DFT results

Ru (P63/mmc), jump of one solute V atom into a neighboring Ru vacancy, 2.64 Å jump with fractional vector 0.33, 0.67, 0.5; PBEsol (remark: not checked against measurements); activation barrier for the jump 1.20 eV